Simulation summary

periclase (MgO), point defect V_Mg, defect charge +2, spin quantum number 2, local symmetry approx. D4h
functional: HSE06
remark: HSE06, which gave the structure, may spread the hole too far
total magnesium spin population: -0.07 electrons
total oxygen spin population: 4.08 electrons

(111) surface of iridium with 25% of its fcc hollows occupied by oxygen in a 2×2 superstructure, surface Ir atom (bonded to 9 Ir, and to O of the adsorbate; 1.2 Å below the adsorbate-free surface's top heavy atom) beside intact adsorbed OH, adsorbate coverage of 0.98 per nm²
functional: RPBE ΔSCF on r2SCAN+rVV10 geometries
iridium 4f7/2 electron binding energy below the Fermi level after calibration against a single experimental peak: 60.79 eV
Ir 4f7/2 CLS relative to the substrate component: -0.01 eV

MoOCl3 adsorbed on tetragonal MoSi2(110) with mixed Mo/Si termination
functional: detailed balance with unit sticking on rev-vdW-DF2
remark: this method missed its lab check on binding energies
log10 of the desorption rate constant in s⁻¹ at 200 °C: -28.9
log10 of the desorption rate constant in s⁻¹ at 300 °C: -20.5
log10 of the desorption rate constant in s⁻¹ at 400 °C: -14.6

OH⁻-induced splitting of the Ga–O bond in a water-solvated gallium silicate cluster (Ga(OH)2(H2O)-OSi(OH)3), hydrolysis reaction, 3 additional explicit waters, etchant concentration 1 mol/L
functional: ωB97M-V/SMD//B3LYP-D4
remark: this method missed its lab check; the metal has fewer neighbors than in many solids, so may react far more easily than its film; the metal may hold too few waters; ωB97M-V's barriers on metals are below measured ones; forms with a further bridge, which can be much lower, were left out
electronic part (gas phase) of the Gibbs activation barrier at 25 °C: 94.3 kJ/mol
continuum solvation term of the activation Gibbs energy ΔG‡ at 25 °C: -5.9 kJ/mol
ΔZPE‡ at 25 °C: -22.7 kJ/mol
thermal enthalpy correction to ΔG‡ (excluding ZPE) at 25 °C: -2.2 kJ/mol
−TΔ‡S (25 °C): 3.6 kJ/mol

clean ZrN(100) with adsorbed NH3, associative (non-dissociative) adsorption at 0.73 nm⁻²
functional: RPBE
remark: the same calculation in r2SCAN+rVV10 missed its lab check; the program warned about an electronic state
energy of adsorption, negative when adsorption is favorable: -0.51 eV

the gas-phase dissociative electron attachment e⁻ + Co(CO)(NO)(CNMe) → Co(CO)(NO)⁻ + CNMe, CNMe: methyl isocyanide
functional: ωB97M-V//ωB97X-D3(BJ)
remark: not checked against measurements; spin-contaminated
thermochemical threshold at 0 K: -0.04 eV

c-Si, point defect Ru_i, global-minimum configuration found for each charge state
functional: HSE06
remark: a charge isn't stable at this strain
thermodynamic transition level 0/-1 above the valence band edge for -2% biaxial strain on (001), in the most stable defect orientation: 0.970 eV
thermodynamic transition level 0/-1 above the valence band edge for +2% biaxial strain on (001), in the most stable defect orientation: 0.977 eV
CTL (0/-1) from the valence band edge at -1% strain, [110] uniaxial loading, most favourable orientation: 1.030 eV
CTL (0/-1) from the valence band edge at +1% strain, [110] uniaxial loading, most favourable orientation: 1.095 eV

amorphous SiO2 with 4.1 OH/nm², (1,3-cyclohexadiene)(p-cymene)ruthenium adsorbed on a full inhibitor layer of bis(dimethylamino)dimethylsilane (bound by SiMe2(NMe2)2 + H* → SiC4H12N* + C2H7N; 2.1 per nm²), surface cell area 1.45 nm²
functional: r2SCAN+rVV10
remark: not checked against measurements; one patch of a glass that a learned potential made; the slab has a lower form
molecular adsorption energy (negative if bound): -0.83 eV

two-atom system of uncharged Cr and Co in free space, lowest electronic state found, relative to the separated-atom limit
functional: scalar-relativistic Hartree-Fock
remark: not checked against measurements
interaction energy ΔE_int at 1.1 Å: 42.16 eV
interaction energy ΔE_int at 1.2 Å: 28.73 eV
interaction energy ΔE_int at 1.3 Å: 20.79 eV
interaction energy ΔE_int at 1.4 Å: 15.44 eV
interaction energy ΔE_int at 1.5 Å: 11.55 eV
interaction energy ΔE_int at 1.6 Å: 8.468 eV

bare bixbyite In2O3(111), C atom (in C2H3O2; bonded to 2 O and C) of reacted acetic acid (split into C2H3O2 (on In) and H (on O)), coverage 0.56 per nm²
functional: r2SCAN ΔSCF on r2SCAN+rVV10 geometries
remark: not checked against measurements; other products may be lower
initial-state C 1s binding energy shift with respect to C bound to 2 O and another C in gaseous AcOH: 0.68 eV

two-atom system of uncharged Hg and Pb in free space, lowest-lying state found, central collision (b = 0), energy in the centre-of-mass frame
functional: scalar-relativistic LDA
remark: not checked against measurements
minimum interatomic separation R_min in a collision at 300 eV: 1.071 Å
minimum interatomic separation R_min in a collision at 1000 eV: 0.812 Å
minimum interatomic separation R_min in a collision at 3000 eV: 0.607 Å

bare (0001)-oriented ruthenium surface, O atom (bonded to C, and to Ru of the surface; one of 3 alike) of intact adsorbed tricarbonyl(1,3-cyclohexadiene)ruthenium, adsorbate coverage of 0.99 per nm²
functional: PBEsol ΔSCF on r2SCAN+rVV10 geometries
remark: not checked against measurements; at best metastable, as a reacted form is lower
core-level O 1s binding-energy shift (relative to O bonded to C in gaseous Ru(chd)(CO)3, after adding the adsorbate-free surface's work function): -2.98 eV

HfO2 on (001) silicon, O atom (bonded to 3 Hf at 2.06 to 2.15 Å; 3.7 Å from the defect's centre; 2.6 Å into the amorphous HfO2 from the interface) at an O vacancy (charge 0; 4.2 Å into the amorphous HfO2 from the interface) in a stack
functional: PBEsol ΔSCF on HSE06 geometries
remark: atoms' shifts narrowly missed their lab check; one small model of the interface
ΔEB(O 1s) referenced to the average line position inside the a-HfO2 layer without the defect: -0.29 eV
initial-state component of the O 1s binding-energy shift, referenced to the average peak position inside the pristine a-HfO2: -0.14 eV
final-state shift ΔEFS(O 1s) vs. the mean line inside a-HfO2 without the defect: -0.15 eV

the gas-phase dissociation InMe2(NHtBu)⁻ → InMe2⁻ + NHtBu
functional: ωB97M-V//ωB97X-D3(BJ)
remark: not checked against measurements
energy of dissociation at 0 K: 2.08 eV

two-atom system of uncharged S and Ba in free space, lowest electronic state found, relative to the separated-atom limit
functional: scalar-relativistic PBE0
remark: not checked against measurements
interaction energy ΔE_int at 2 Å: -1.444 eV
interaction energy ΔE_int at 2.2 Å: -3.731 eV

a C vacancy near the interface of SiO2 on 4H-SiC(11-20), 2.2 Å into the 4H-SiC from interface 2, at a site bonded to 4 Si
functional: HSE06
remark: one site in one model; the defect moves or rebonds away from this site; a charge may be bound only by the small cell; this method missed its lab check
disproportionation energy U_eff for 2 D^q → D^(q+1) + D^(q−1), q = 0: 1.81 eV
disproportionation energy U_eff for 2 D^q → D^(q+1) + D^(q−1), q = -1: -0.37 eV

clean GaAs(001)-c(4×4)β, reaction PH3(g) → PH2* + H* (dissociative adsorption) at the two atoms of one dimer (bare As and bare As), the dimer is the middle one of its block, 1.28 nm² cell
functional: HSE06-D3(BJ)//r2SCAN+rVV10
remark: not checked against measurements; other bonds change too
reaction energy relative to the separated reactants: 0.97 eV

two-atom system of uncharged C and Ar in free space, lowest electronic state found, relative to the separated-atom limit
functional: scalar-relativistic ωB97M-V
remark: not checked against measurements
interaction energy ΔE_int at 0.8 Å: 74.56 eV
interaction energy ΔE_int at 0.9 Å: 44.48 eV
interaction energy ΔE_int at 1 Å: 26.67 eV
interaction energy ΔE_int at 1.1 Å: 16.21 eV
interaction energy ΔE_int at 1.2 Å: 10.08 eV
interaction energy ΔE_int at 1.3 Å: 6.445 eV

the gas-phase dissociative ionization e⁻ + CF3SH → CF2SH + F⁺ + 2 e⁻, parent molecule: trifluoromethanethiol
functional: r2SCAN-D4//ωB97X-D3(BJ)
remark: not checked against measurements
thermochemical threshold at 0 K: 22.55 eV

polar orthorhombic (Pca21) HfO2 with Al on 6.25% of the cation sites and F on 3.12% of the anion sites, stress-free, one quasi-random Hf30Al2O62F2 cell, single domain, axis 1 the long one and 3 along the polarization as counted from fluorite
functional: r2SCAN
remark: not checked against measurements
piezoelectric stress coefficient e33: -1.44 C m⁻²
piezoelectric stress coefficient e31: -2.48 C m⁻²
piezoelectric stress coefficient e32: -1.50 C m⁻²
piezoelectric stress coefficient e15: -0.65 C m⁻²
piezoelectric stress coefficient e24: 0.67 C m⁻²

Li7Sn2 (space group Cmmm, no. 65), r2SCAN-optimized geometry with lattice parameters c < a < b
functional: PBEsol
resistivity–mean free path product for transport along a, constant-λ approximation: 49.3 ×10⁻¹⁶ Ω m²
ρλ along the b axis at constant λ: 104 ×10⁻¹⁶ Ω m²
ρ₀λ product along c (constant mean free path approximation): 26.6 ×10⁻¹⁶ Ω m²
resistivity × mean free path (constant MFP, based on direction-averaged conductivity): 44.4 ×10⁻¹⁶ Ω m²

4-atom Mo cluster on hydroxylated monoclinic HfO2(-111), with 2.3 terminal OH and 2.3 bridging OH per nm², unreacted adsorbed state
functional: r2SCAN+rVV10
remark: this method missed its lab check; rests on an intact structure that is metastable against reacting with the surface
energy of the heaped or upright form less the flat-lying form: -0.03 eV

amorphous Al2O3 with 7.2 OH/nm², reaction OH* + imidazole → N2C3H3* + H2O, 1.11 nm² periodic slab, gas held at 10 Pa
functional: transition-state theory on rev-vdW-DF2//r2SCAN+rVV10
remark: this method missed its lab check on sticking probabilities; one patch of a glass that a learned potential made; other bonds change too; the slab has a lower form
log10 of the site-normalised net rate (s⁻¹) at 150 °C, parallel reactions not considered: -11.4
log10 of the site-normalised net rate (s⁻¹) at 250 °C, parallel reactions not considered: -6.4
log10 of the site-normalised net rate (s⁻¹) at 350 °C, parallel reactions not considered: -4.7
log10 of the site-normalised net rate (s⁻¹) at 450 °C, parallel reactions not considered: -3.6

gaseous Ru(EtCp)Me⁻, doublet, anion of: (ethylcyclopentadienyl)(methyl)ruthenium
functional: B2GP-PLYP-D3(BJ)//ωB97X-D3(BJ)
remark: a ground state's spin is unsure
electronic spin-state splitting E_quartet − E_doublet: 0.32 eV

NH on HfN(100) with mixed Hf/N termination, supercell area of 1.03 nm²
functional: r2SCAN+rVV10//rev-vdW-DF2
remark: not checked against measurements; at best metastable in rev-vdW-DF2; the program warned about an electronic state; may be far too high, as forms that rebuild the surface were set aside
integral formation energy per adsorbate at 5.8 nm⁻², NH3(g)/H2(g) references: -0.41 eV

Rh substituted at the Ta position in non-crystalline TaN, mean value over the sites sampled
functional: PBEsol on r2SCAN geometries
remark: not checked against measurements; a learned potential made the glass; sites were chosen for an easy hop of the host's atom
vacancy-mediated migration barrier into an adjacent Ta vacancy: 0.34 eV

Cl on O's site in amorphous In-Ga oxide (In:Ga = 1:2), at an O site originally bonded to Ga at 1.84 Å, Ga at 1.88 Å, In at 2.17 Å, Fermi level at the conduction band minimum, against ½Cl2 and ½O2
functional: HISS
remark: a learned potential made the glass; not checked against measurements; one site in one model; includes a lasting rearrangement of the glass
E_form, charge state -1: 3.03 eV

the reaction Al(C2H5)2* + TiI4* → Al(C2H5)2I* + TiI3* on Al-terminated Al3Ti(110)
functional: r2SCAN+rVV10//rev-vdW-DF2
remark: this method puts whole depositions too far uphill; may include the slab's own magnetism
ΔEr (each adsorbed species calculated separately): 0.10 eV

wurtzite CdSe, point defect Mo_i
functional: DD-RSH-CAM
remark: a lower state may be missing; a further charge may be stable; this method missed its lab check
highest stable defect charge state: 3 e
lowest charge state that is stable: 0.00 e

gaseous SnMe3(SiH3), name: trimethyl(silyl)tin
functional: ωB97M-V//ωB97X-D3(BJ)
remark: the ion is at best metastable
Sn 5p character of the excess-electron orbital in the relaxed anion: 27 %
Si 3p character of the excess-electron orbital in the relaxed anion: 20 %
Sn 5s character of the excess-electron orbital in the relaxed anion: 15 %
C 2p character of the excess-electron orbital in the relaxed anion: 10 %
H 1s character of the excess-electron orbital in the relaxed anion: 10 %
Si 3s character of the excess-electron orbital in the relaxed anion: 9 %

amorphous In-Ga oxide (In:Ga = 1:1), hydroxyl's O at interstitial H (charge -1; with two electrons trapped on metals)
functional: r2SCAN ΔSCF
remark: a learned potential made the glass; without the cell's charged background, about 0.2 eV higher per unit of positive charge; some sites may ionize in a larger cell; some sites aren't minima in HSE06; most sites include a lasting rearrangement of the glass; most sites are probably less stable than at charge +1
chemical shift of the O 1s binding energy with respect to its average in the defect-free film, averaged over the 3 O atoms bound to 1 In and 2 Ga: 1.17 eV

CH2(ads) → CH(ads) + H(ads) on Si-terminated IrSi(011) (axes b < a < c)
functional: rev-vdW-DF2
C-H bond length in the transition state (breaking bond): 1.63 Å
absolute value of the transition-state imaginary frequency, frozen slab: 813 cm⁻¹
transition-state net Bader charge of the adsorbate: -0.89 e
zero-point energy contribution to the forward activation barrier: -0.15 eV